First-principles data

| compound | functional | smallest principal value of the phonon-limited resistivity tensor at 300 K [μΩ cm] |
|---|---|---|
| hcp magnesium | r²SCAN | 3.68 |